Simulation summary

## Zr5PdSb3 (space group P63/mcm)
r²SCAN results
electron occupation of the 4d subshell per zirconium atom: 3.2
zirconium 4d band centre (filled states only, Fermi level at zero): -2.07 eV
electron occupation of the 4d subshell per palladium atom: 9.2
palladium 4d band centre (filled states only, Fermi level at zero): -3.65 eV
electron occupation of the 5s subshell per antimony atom: 1.5
antimony 5s band centre (filled states only, Fermi level at zero): -10.28 eV

## hexagonal Zr-Cu-Ga compound ZrCuGa (space group P6_3/mmc)
r²SCAN results
electron occupation of the 4d subshell per zirconium atom: 3.3
zirconium 4d band centre (filled states only, Fermi level at zero): -2.60 eV
electron occupation of the 3d subshell per copper atom: 9.6
copper 3d band centre (filled states only, Fermi level at zero): -3.84 eV
electron occupation of the 4s subshell per gallium atom: 1.1
gallium 4s band centre (filled states only, Fermi level at zero): -6.97 eV

## AgSbS (space group Pnma)
r2SCAN+rVV10 results
electron occupation of the 4d subshell per silver atom: 9.8
silver 4d band centre (filled states only, valence band top at zero): -4.18 eV
electron occupation of the 5s subshell per antimony atom: 1.7
antimony 5s band centre (filled states only, valence band top at zero): -9.65 eV
electron occupation of the 5p subshell per antimony atom: 3.0
antimony 5p band centre (filled states only, valence band top at zero): -3.91 eV

## monoclinic Rb3ScCr2S6 (rubidium scandium chromium sulfide) (space group C2/m)
r²SCAN results
electron occupation of the 4p subshell per rubidium atom: 6.0
rubidium 4p band centre (filled states only, valence band top at zero): -11.19 eV
electron occupation of the 3d subshell per scandium atom: 1.6
electron occupation of the 3d subshell per chromium atom: 4.6
chromium 3d band centre (filled states only, valence band top at zero): -1.78 eV
electron occupation of the 3p subshell per sulfur atom: 4.9

## SrMnPdAs2 (space group I-4m2)
r²SCAN results
electron occupation of the 3d subshell per manganese atom: 5.6
manganese 3d band centre (filled states only, Fermi level at zero): -3.24 eV
electron occupation of the 4d subshell per palladium atom: 9.3
palladium 4d band centre (filled states only, Fermi level at zero): -3.33 eV
electron occupation of the 4s subshell per arsenic atom: 1.7
arsenic 4s band centre (filled states only, Fermi level at zero): -11.35 eV

## tetragonal V-Mo-Al compound V5MoAl2 (space group P-4m2)
r²SCAN results
electron occupation of the 3d subshell per vanadium atom: 4.0
vanadium 3d band centre (filled states only, Fermi level at zero): -1.41 eV
electron occupation of the 4d subshell per molybdenum atom: 5.5
molybdenum 4d band centre (filled states only, Fermi level at zero): -2.15 eV
electron occupation of the 3p subshell per aluminum atom: 2.5
aluminum 3p band centre (filled states only, Fermi level at zero): -2.63 eV

## La3CuSi2 (space group Pnma)
r²SCAN results
electron occupation of the 3p subshell per silicon atom: 3.1
silicon 3p band centre (filled states only, Fermi level at zero): -1.77 eV

## orthorhombic Sc-Co-Sn compound ScCoSn (space group Cmcm)
r²SCAN results
electron occupation of the 3d subshell per scandium atom: 2.0
scandium 3d band centre (filled states only, Fermi level at zero): -1.91 eV
electron occupation of the 3d subshell per cobalt atom: 7.9
cobalt 3d band centre (filled states only, Fermi level at zero): -1.82 eV
electron occupation of the 5s subshell per tin atom: 1.4
tin 5s band centre (filled states only, Fermi level at zero): -8.00 eV

## monoclinic Al3O4F (space group Cc)
r²SCAN results
electron occupation of the 3p subshell per aluminum atom: 0.6
aluminum 3p band centre (filled states only, valence band top at zero): -4.09 eV
electron occupation of the 2p subshell per oxygen atom: 5.2
oxygen 2p band centre (filled states only, valence band top at zero): -2.59 eV
electron occupation of the 2p subshell per fluorine atom: 5.6
fluorine 2p band centre (filled states only, valence band top at zero): -5.67 eV

## monoclinic Pb5SnBr12 (lead tin bromide) (space group C2/m)
r2SCAN+rVV10 results
electron occupation of the 6s subshell per lead atom: 2.0
lead 6s band centre (filled states only, valence band top at zero): -6.84 eV
electron occupation of the 6p subshell per lead atom: 1.4
electron occupation of the 5s subshell per tin atom: 2.0
tin 5s band centre (filled states only, valence band top at zero): -4.76 eV
electron occupation of the 5p subshell per tin atom: 1.4

## CsVPS5 (space group P-1)
r2SCAN+rVV10 results
electron occupation of the 5p subshell per cesium atom: 6.0
cesium 5p band centre (filled states only, valence band top at zero): -8.04 eV
electron occupation of the 3d subshell per vanadium atom: 3.7
vanadium 3d band centre (filled states only, valence band top at zero): -2.64 eV
electron occupation of the 3p subshell per phosphorus atom: 2.8
electron occupation of the 3p subshell per sulfur atom: 4.6

## Sc2Ir12P7 (space group P-6)
r²SCAN results
electron occupation of the 3d subshell per scandium atom: 1.9
scandium 3d band centre (filled states only, Fermi level at zero): -3.06 eV
electron occupation of the 5d subshell per iridium atom: 7.9
iridium 5d band centre (filled states only, Fermi level at zero): -3.88 eV
electron occupation of the 3p subshell per phosphorus atom: 3.4
phosphorus 3p band centre (filled states only, Fermi level at zero): -6.49 eV

## monoclinic MgMnV2O6 (magnesium manganese vanadium oxide) (space group C2/c)
r2SCAN+U results
electron occupation of the 3d subshell per manganese atom: 5.1
manganese 3d band centre (filled states only, valence band top at zero): -3.48 eV
electron occupation of the 3d subshell per vanadium atom: 3.0
vanadium 3d band centre (filled states only, valence band top at zero): -4.12 eV
electron occupation of the 2p subshell per oxygen atom: 5.0
oxygen 2p band centre (filled states only, valence band top at zero): -4.75 eV

## monoclinic K2UI2Cl4 (space group C2/m)
r2SCAN+U results
electron occupation of the 3p subshell per potassium atom: 6.0
potassium 3p band centre (filled states only, valence band top at zero): -12.99 eV
electron occupation of the 6d subshell per uranium atom: 2.3
electron occupation of the 5f subshell per uranium atom: 2.8
uranium 5f band centre (filled states only, valence band top at zero): -0.93 eV
electron occupation of the 5p subshell per iodine atom: 5.4

## BiAlTeO6 (space group P312)
r²SCAN results
electron occupation of the 5s subshell per tellurium atom: 0.7
tellurium 5s band centre (filled states only, valence band top at zero): -10.00 eV
electron occupation of the 5p subshell per tellurium atom: 1.3
tellurium 5p band centre (filled states only, valence band top at zero): -5.95 eV
electron occupation of the 2p subshell per oxygen atom: 5.1
oxygen 2p band centre (filled states only, valence band top at zero): -3.21 eV

## Sc3PtSi3 (space group Pnma)
r²SCAN results
electron occupation of the 3d subshell per scandium atom: 1.9
scandium 3d band centre (filled states only, Fermi level at zero): -2.09 eV
electron occupation of the 5d subshell per platinum atom: 9.0
platinum 5d band centre (filled states only, Fermi level at zero): -4.44 eV
electron occupation of the 3p subshell per silicon atom: 3.1
silicon 3p band centre (filled states only, Fermi level at zero): -3.57 eV

## cubic Li-Tm-Ni-Sn compound LiTmNiSn (space group F-43m)
r²SCAN results
electron occupation of the 5d subshell per thulium atom: 2.5
thulium 5d band centre (filled states only, valence band top at zero): -2.22 eV
electron occupation of the 3d subshell per nickel atom: 8.9
nickel 3d band centre (filled states only, valence band top at zero): -1.71 eV
electron occupation of the 5s subshell per tin atom: 1.3
tin 5s band centre (filled states only, valence band top at zero): -8.05 eV

## rhombohedral Pd-Cu compound PdCu (space group R-3m)
r²SCAN results
electron occupation of the 4d subshell per palladium atom: 9.4
palladium 4d band centre (filled states only, Fermi level at zero): -2.80 eV
electron occupation of the 3d subshell per copper atom: 9.8
copper 3d band centre (filled states only, Fermi level at zero): -2.21 eV

## Ta4Nb2Ga3C3 (space group C2/c)
r²SCAN results
electron occupation of the 4p subshell per gallium atom: 2.2
gallium 4p band centre (filled states only, Fermi level at zero): -3.37 eV
electron occupation of the 2p subshell per carbon atom: 3.2
carbon 2p band centre (filled states only, Fermi level at zero): -5.18 eV

## CeBiOSe2 (space group P4/nmm)
r²SCAN results
electron occupation of the 6p subshell per bismuth atom: 2.1
bismuth 6p band centre (filled states only, Fermi level at zero): -4.26 eV
electron occupation of the 2p subshell per oxygen atom: 4.7
oxygen 2p band centre (filled states only, Fermi level at zero): -4.31 eV
electron occupation of the 4p subshell per selenium atom: 4.6
selenium 4p band centre (filled states only, Fermi level at zero): -3.08 eV

## CoSn-type NiIn
r²SCAN results
electron occupation of the 3d subshell per nickel atom: 8.9
nickel 3d band centre (filled states only, Fermi level at zero): -1.79 eV
electron occupation of the 5s subshell per indium atom: 1.2
indium 5s band centre (filled states only, Fermi level at zero): -5.71 eV
electron occupation of the 5p subshell per indium atom: 2.1
indium 5p band centre (filled states only, Fermi level at zero): -3.39 eV

## hexagonal ScCoSb (scandium cobalt antimonide) (space group P-62m)
r²SCAN results
electron occupation of the 3d subshell per scandium atom: 2.0
scandium 3d band centre (filled states only, Fermi level at zero): -2.32 eV
electron occupation of the 3d subshell per cobalt atom: 8.0
cobalt 3d band centre (filled states only, Fermi level at zero): -1.83 eV
electron occupation of the 5s subshell per antimony atom: 1.5
antimony 5s band centre (filled states only, Fermi level at zero): -10.57 eV

## orthorhombic Mn-Ni-Sn compound Mn2NiSn3 (space group Cmmm)
r²SCAN results
electron occupation of the 5p subshell per tin atom: 2.9
tin 5p band centre (filled states only, Fermi level at zero): -3.38 eV

## tetragonal Ca2MnPd3Ge4 (calcium manganese palladium germanide) (space group P-4m2)
r²SCAN results
electron occupation of the 3d subshell per manganese atom: 5.6
manganese 3d band centre (filled states only, Fermi level at zero): -3.03 eV
electron occupation of the 4d subshell per palladium atom: 9.3
palladium 4d band centre (filled states only, Fermi level at zero): -3.66 eV
electron occupation of the 4s subshell per germanium atom: 1.5
germanium 4s band centre (filled states only, Fermi level at zero): -8.68 eV